DFT results

When antipolar Pbca ZrO<sub>2</sub> doped with 6.25 cat.% Ce that successively fills adjacent cation planes perpendicular to the b axis of the polar phase (Zr<sub>30</sub>Ce<sub>2</sub>O<sub>64</sub> supercell, zero stress) is calculated with HSE06 on r2SCAN+rVV10 geometries (remark: not checked against measurements), the highest filled level relative to the polar Pca21 phase's (aligned at the anions) is -0.12 eV and the lowest empty level relative to the polar Pca21 phase's (aligned at the anions) is -0.01 eV.

When Mg-substituted wurtzite ZnO (16.7% cation-site substitution) (unstressed, disorder represented by a single Zn<sub>40</sub>Mg<sub>8</sub>O<sub>48</sub> quasirandom cell) is calculated with r2SCAN+rVV10, the density is 5.285 g/cm³, the effective polar phonon frequency (perpendicular to c) is 423 cm-1 and the effective polar phonon frequency (along c) is 395 cm-1.